Simulation summary

Formula & Case & Theory & Remark & Result \\
\hline
isolated neutral Zr–Xe atom pair & lowest electronic state found, head-on collision, by centre-of-mass energy & scalar-relativistic LDA & not checked against measurements & apsis of the collision at 1000 eV 0.707 Å; apsis of the collision at 3000 eV 0.503 Å \\
isolated neutral Al–Sc atom pair & lowest electronic state found, head-on collision, by centre-of-mass energy & scalar-relativistic ωB97M-V & not checked against measurements & apsis of the collision at 1 eV 2.058 Å; apsis of the collision at 3 eV 1.831 Å; apsis of the collision at 10 eV 1.490 Å; apsis of the collision at 30 eV 1.216 Å; apsis of the collision at 100 eV 0.932 Å; apsis of the collision at 300 eV 0.647 Å \\
isolated neutral Ga–Hg atom pair & lowest electronic state found, head-on collision, by centre-of-mass energy & scalar-relativistic LDA & not checked against measurements & apsis of the collision at 1000 eV 0.676 Å; apsis of the collision at 3000 eV 0.4989 Å \\
isolated neutral Mo–Te atom pair & lowest electronic state found, head-on collision, by centre-of-mass energy & scalar-relativistic CCSD(T) & not checked against measurements & apsis of the collision at 1 eV 2.005 Å; apsis of the collision at 3 eV 1.918 Å; apsis of the collision at 10 eV 1.746 Å; apsis of the collision at 30 eV 1.531 Å; apsis of the collision at 100 eV 1.235 Å; apsis of the collision at 300 eV 0.963 Å \\
an isolated pair of neutral Cr and Au atoms & lowest electronic state found, head-on collision, by centre-of-mass energy & scalar-relativistic PBE0 & not checked against measurements & apsis of the collision at 1000 eV 0.647 Å; apsis of the collision at 3000 eV 0.4656 Å \\
isolated neutral S–Ti atom pair & lowest electronic state found, head-on collision, by centre-of-mass energy & scalar-relativistic Hartree-Fock & not checked against measurements & apsis of the collision at 1000 eV 0.4577 Å; apsis of the collision at 3000 eV 0.299 Å \\
isolated neutral Be–In atom pair & lowest electronic state found, head-on collision, by centre-of-mass energy & scalar-relativistic LDA & not checked against measurements & apsis of the collision at 1 eV 1.818 Å; apsis of the collision at 3 eV 1.630 Å; apsis of the collision at 10 eV 1.349 Å; apsis of the collision at 30 eV 1.067 Å; apsis of the collision at 100 eV 0.793 Å; apsis of the collision at 300 eV 0.574 Å \\
isolated neutral Br–W atom pair & lowest electronic state found, head-on collision, by centre-of-mass energy & scalar-relativistic MP2 & not checked against measurements & apsis of the collision at 300 eV 0.919 Å; apsis of the collision at 1000 eV 0.679 Å \\
an isolated pair of neutral Fe and Hf atoms & lowest electronic state found, head-on collision, by centre-of-mass energy & scalar-relativistic ωB97M-V & not checked against measurements & apsis of the collision at 300 eV 0.834 Å; apsis of the collision at 1000 eV 0.632 Å; apsis of the collision at 3000 eV 0.4584 Å \\
an isolated pair of neutral K and Tl atoms & lowest electronic state found, head-on collision, by centre-of-mass energy & scalar-relativistic r2SCAN & not checked against measurements; lacks spin-orbit coupling, which matters here & apsis of the collision at 1 eV 2.393 Å; apsis of the collision at 3 eV 2.130 Å; apsis of the collision at 10 eV 1.791 Å; apsis of the collision at 30 eV 1.474 Å; apsis of the collision at 100 eV 1.146 Å \\
an isolated pair of neutral C and Au atoms & lowest electronic state found, head-on collision, by centre-of-mass energy & scalar-relativistic MP2 & not checked against measurements & apsis of the collision at 1000 eV 0.4527 Å; apsis of the collision at 3000 eV 0.3009 Å \\
isolated neutral Fe–Mo atom pair & lowest electronic state found, head-on collision, by centre-of-mass energy & scalar-relativistic MP2 & not checked against measurements; less sure, as one determinant describes the pair poorly & apsis of the collision at 100 eV 0.988 Å \\